Q: What does DFT (r2SCAN) give for Ca2HfGeO6 in P2_1/c, #14 (temperature: 300, carriers: electrons, doping: 19)?
A: The P-wave modulus (AMSET input) is 331 GPa.